First-principles data

Within RPBE on r2SCAN geometries, dissolved Nb in Ni2Si (Pnma) (rich limits set by the pure elements or spontaneous vacancies, ignoring other compounds) (remark: the same calculation in r2SCAN missed its lab check) is found to have an equilibrium activation energy Q for diffusion via Ni vacancies in the Ni-rich limit, measured from its lowest-energy site of 3.14 eV and an activation energy for Ni-vacancy-mediated diffusion at equilibrium under Si-rich conditions, referenced to the most stable site of 1.78 eV.